Compound, Symmetry, Method, Result
magnesium zinc oxide (Mg₃ZnO₄), Pm-3m, DFT-r2SCAN, density 4.46 g/cm³; energy above competing phases 22 meV/atom; cohesive energy 4.86 eV/atom
ZnInAsTe, R3m, "HSEsol, of the electrons alone, at long wavelengths", birefringence 0.036; refractive index 3.083